| Crystal | Space group | System | Method | Remark | Result |
|---|---|---|---|---|---|
| Mg2PbS3 | P-3m1, trigonal | +2% biaxial strain in the (0001) plane, other dimensions held | M05 | - | theoretical band gap 2.71 eV |
| CaZnAsN | P4/nmm | - | HSE06 | - | formation energy -0.36 eV per atom |
| VMo2CrO6 | R3 | at 6 GPa | PBEsol+DMFT | - | largest lasting moment of a d shell in the paramagnet 0.375 μB; largest instantaneous moment of a d shell 1.825 μB; mass enhancement of the quasiparticles 1.423 |
| Zn4As2IBr | I-4, tetragonal | -0.8% biaxial strain in the (100) plane | HSE06 | - | theoretical band gap 2.18 eV |
| ZnMnSn | P4/nmm, tetragonal | on the lattice of MgMnSn | LDA | - | density of states within about 0.2 eV of the Fermi level 0.850 states/eV per atom; spin polarisation near the Fermi level -41.52 %; largest spin moment on one atom 3.324 μB |
| Sr2AgCuO4 | C2/m, monoclinic | - | MACE-MPA-0 (machine-learned potential) | without LO-TO splitting | highest zone-center phonon 518 cm⁻¹ |
| NiAuTe | P4/nmm, tetragonal | - | MACE-MPA-0 (machine-learned potential) | - | volume 19.2 Å³ per atom |
| Er2BiN2 | I4/mmm, tetragonal | on the lattice of Er2BiO2 | HSE06 | - | theoretical band gap 0.00 eV |